## amorphous Ga-Zn oxide (Ga:Zn = 1:2), O atom (bonded to 1 Ga and 3 Zn; 3.74 Å from the defect) at interstitial H (charge -1; as a hydroxyl; nearest metals Zn at 2.2 Å, Zn at 2.4 Å, Zn at 2.5 Å, Zn at 2.6 Å and Zn at 2.7 Å)
LAK on r²SCAN geometries results
remark: such values missed their lab check; a learned potential made the glass; metals trap two of the electrons, and in HSE06 such forms are almost never as stable as charge +1; includes a lasting rearrangement of the glass
C_Q (e²qQ/h) of ¹⁷O: 2.58 MHz

## amorphous oxide of In and Ga in the atomic ratio 3:1, O atom (bonded to 3 In at 2.02 to 2.14 Å), defect-free, melt-quenched sample 5
LAK on r²SCAN geometries results
remark: such values missed their lab check; a learned potential made the glass
C_Q (e²qQ/h) of ¹⁷O: 4.46 MHz